## HgPb3Se3Te (R3m), under 4 GPa pressure
HSE results
theoretical minimum direct band gap: 0.525 eV

## Sc2TeS (R-3m), in the Y2TeS lattice
GGA-PBEsol results
remark: doubtful
basal-plane resistivity due to electron-phonon scattering at 300 K: 70.29 μΩ·cm
phonon-limited resistivity along the c axis at 300 K: 387.1 μΩ·cm
EPC constant λ: 0.227
electron mean free path λ (300 K): 7.250 nm

## Er3InO (Pm-3m), in the Sc3InO lattice
WC results
magnetic moment per atom: 1.48 μB per atom

## AlTaO4 (F-43m)
EV93 results
theoretical bandgap: 4.74 eV

## Lu3GaO6 (Cmc2_1), under 12 GPa pressure
r²SCAN results
static dielectric constant: 11.4

## Pb2SnSSe2 (P-3m1), +1% (10-10) biaxial strain
GGA-PBEsol results
theoretical bandgap: 0.00 eV

## La5YSnSiC2 (Immm)
r²SCAN results
density of states N(E) averaged over approximately EF ± 0.4 eV: 0.493 states/eV per atom
Γ-point frequency of the computational cell's topmost phonon branch: 429.0 cm-1

## K2HgTe (Fm-3m)
MS2 results
remark: doubtful: it includes the strain energy of another functional's geometry
formation energy from the elements: -0.74 eV per atom